Calculated properties

crystal & space group & system & theory & remark & result \\
\hline
BaIrP & P213 & - & DFT (r2SCAN) & - & density of states N(E) averaged over approximately E_F ± 0.4 eV 0.295 states/eV per atom \\
AlMn₂Ta & #225 & - & DFT (r2SCAN) & - & density of states N(E) averaged over approximately E_F ± 0.4 eV 0.609 states/eV per atom; degree of spin polarisation around E_F 5.34 %; highest spin magnetic moment among all atomic sites 2.906 μB \\
Cu₄GaPd₇ & #164 & - & rev-vdW-DF2 & - & density of states N(E) averaged over approximately E_F ± 0.4 eV 0.629 states/eV per atom \\
Hf₂Se₃TaTe₃ & #156 & V_{Se}⁰ (site 2 of 3), simulation box of 36 atoms & HSEsol & - & density of states N(E) averaged over approximately E_F ± 0.4 eV 0.356 states/eV per atom \\
C14 Co₂Nb & - & Ta_{Nb}, sublattice concentration 1/12 & r2SCAN+rVV10 & - & density of states N(E) averaged over approximately E_F ± 0.4 eV 1.144 states/eV per atom; degree of spin polarisation around E_F -19.73 %; cell spin magnetic moment 45.42 μB; highest spin magnetic moment among all atomic sites 1.804 μB \\
SbScSr & #129 & V_{Sr}⁰, simulation box of 24 atoms & hybrid DFT (HSE06) & - & density of states N(E) averaged over approximately E_F ± 0.4 eV 0.713 states/eV per atom \\
Ca₂Pd₃Sb₂ & #12 & - & DFT-PBEsol & - & density of states N(E) averaged over approximately E_F ± 0.4 eV 0.420 states/eV per atom \\
Cu₃Si₂ & #166 & V_{Si}⁰, simulation box of 35 atoms & r2SCAN+D4 & - & density of states N(E) averaged over approximately E_F ± 0.4 eV 0.286 states/eV per atom \\
Au6Sn2Bi & C2/c & - & DFT (r2SCAN) & - & density of states N(E) averaged over approximately E_F ± 0.4 eV 0.346 states/eV per atom \\
Al₁₅GeTi₈ & #5 & - & DFT (r2SCAN) & - & density of states N(E) averaged over approximately E_F ± 0.4 eV 0.438 states/eV per atom \\
CrB-type ScSi & - & - & rMS-RPBEl & - & density of states N(E) averaged over approximately E_F ± 0.4 eV 0.494 states/eV per atom \\
C₂GaHf₄Se & #187 & Pb_{Ga}, sublattice concentration 1/4 & r2SCAN+SOC & - & density of states N(E) averaged over approximately E_F ± 0.4 eV 0.228 states/eV per atom \\
IrNiSrZn & #160 & V_{Sr}⁰, simulation box of 32 atoms & HSEsol & - & density of states N(E) averaged over approximately E_F ± 0.4 eV 0.357 states/eV per atom \\
Hf2AlGa5 & Cmmm & - & BEEF-vdW & - & density of states N(E) averaged over approximately E_F ± 0.4 eV 0.321 states/eV per atom; ΔH_mix relative to HfGa₃ (I4/mmm) and HfAl₃ (I4/mmm) 24.32 meV per atom \\
GaIn₂Mg₆ & #189 & Zn_{In}, sublattice concentration 1/6 & N12 & doubtful & density of states N(E) averaged over approximately E_F ± 0.4 eV 0.313 states/eV per atom \\
O₆V₂W & #136 & Sn_{V}, sublattice concentration 1/8 & SOGGA & - & density of states N(E) averaged over approximately E_F ± 0.4 eV 0.482 states/eV per atom; degree of spin polarisation around E_F 66.87 %; cell spin magnetic moment 14.86 μB; highest spin magnetic moment among all atomic sites 1.795 μB \\
Co₄Sn₆Y & #121 & - & DFT (r2SCAN) & - & density of states N(E) averaged over approximately E_F ± 0.4 eV 0.543 states/eV per atom \\
CuLa₂O₄ & #64 & P_{O} (6-fold site), sublattice concentration 1/16 & DFT-PBEsol & - & density of states N(E) averaged over approximately E_F ± 0.4 eV 0.144 states/eV per atom \\
Hf₆MnZr₂ & #189 & Ta_{Zr}, sublattice concentration 1/6 & hybrid DFT (HSE06) & - & density of states N(E) averaged over approximately E_F ± 0.4 eV 0.876 states/eV per atom \\
HfNb2TiO8 & Pm & N substituting for O (site 4 of 8), 1 in 16 & HISS & - & density of states N(E) averaged over approximately E_F ± 0.4 eV 0.119 states/eV per atom \\
V3Co & Pm-3n & - & AM05 & - & density of states N(E) averaged over approximately E_F ± 0.4 eV 1.066 states/eV per atom \\
kappa-AlCCo₃ & #221 & V_{C}⁰, simulation box of 35 atoms & hybrid DFT (HSE06) & - & density of states N(E) averaged over approximately E_F ± 0.4 eV 0.189 states/eV per atom; degree of spin polarisation around E_F 31.30 %; cell spin magnetic moment 23.64 μB; highest spin magnetic moment among all atomic sites 1.312 μB \\
AgC₈Ti₇ & #123 & large pair separation & hybrid DFT (HSE06) & - & density of states N(E) averaged over approximately E_F ± 0.4 eV 0.172 states/eV per atom \\
MgRu6As4 & P-6m2 & - & TM & - & density of states N(E) averaged over approximately E_F ± 0.4 eV 0.644 states/eV per atom \\